Computed values

Crystal	Space group	Case	Theory	Remark	Result
L12 Fe3Ga	Pm-3m	Ag substitutional on Fe, substitution level 1/24	r2SCAN	-	substitutional energy 1.34 eV
antimony(III) sulfide (Sb2S3)	P21/m	2D slab, 3 layers thick	LDA	-	electron effective mass 0.34 m₀
intermetallic FeCoPt5Ni3	Cm	-	r2SCAN	-	magnetic moment 0.99 Bohr magnetons per atom
ordered Mg0.4Cd0.6S0.2Se0.8	Cm	-	TASK	-	calculated largest energy gap near the Fermi level 2.623 eV; calculated HOMO-LUMO energy gap ΔE_HL 2.623 eV
zirconium tungsten molybdenum sulfide ZrW2MoS8	Cm	neutral W monovacancy, 24-atom supercell, elemental reference states	HSE06+D3(BJ)	doubtful: it includes the strain energy of another functional's geometry	formation enthalpy 6.69 eV
VCo4Al5	P4/mmm	(101) surface, 5.5 Å film	r2SCAN	-	magnetic moment 0.44 Bohr magnetons per atom
lithium lutetium bromide Li3LuBr6	C2	neutral Li monovacancy (site 3 of 3), supercell of 30 atoms	optB88-vdW	-	calculated largest energy gap near the Fermi level 4.460 eV; calculated HOMO-LUMO energy gap ΔE_HL 0.000 eV
strontium nickel tin antimonide Sr2Ni4SnSb3	P-4m2	neutral Sn on the Sr site, 30-atom supercell, elemental reference states	HSE06	doubtful: it includes the strain energy of another functional's geometry	formation enthalpy 2.58 eV
lithium nickel oxide Li2NiO2	P-3m1	(0001) slab, t_film = 14.8 Å	HSE12s	-	calculated E_g 3.54 eV
MnCu2Al Heusler alloy	Fm-3m	(110) surface, 8.3 Å film	optB86b-vdW	-	magnetic moment 0.93 Bohr magnetons per atom
lanthanum platinum iodide LaPtI	P-3m1	2D slab, 1 layer thick	HSE06+D3	-	calculated E_g 1.53 eV
Ti3Al7	C2/m	(110) surface, 7.5 Å film	LDA	-	DOS near E_F (about ±0.2 eV) 0.541 states/eV per atom
silver manganese vanadium selenide Ag3Mn3VSe8	R-3m	neutral vanadium self-interstitial, supercell of 30 atoms	r2SCAN	-	DOS near E_F (about ±0.4 eV) 0.379 states/eV per atom; electron spin polarization in an energy window around E_F 96.79 %; net spin magnetic moment per cell 31 μ_B; maximum spin magnetic moment on a single atom 4.096 μ_B
Ca2Ta2O7	C2/m	(110) surface, 5.4 Å film	HSE06	-	E_surf 0.79 J/m^2
hafnium germanate (HfGeO4)	C2/c	N substitutional on O, substitution level 1/16	mBJ	-	net spin magnetic moment per cell 1 μ_B; maximum spin magnetic moment on a single atom 0.605 μ_B
Mg2CdZnO4	P4/mmm	neutral Mg vacancy (site 1 of 2), 32-atom cell	HSE06	-	calculated largest energy gap near the Fermi level 1.976 eV; calculated HOMO-LUMO energy gap ΔE_HL 0.000 eV; net spin magnetic moment per cell 1.998 μ_B; maximum spin magnetic moment on a single atom 0.276 μ_B